DFT (r2SCAN) gives intermetallic YAu2 (space group P6/mmm, no. 191) a calculated VBM–CBM gap of 0.0 eV.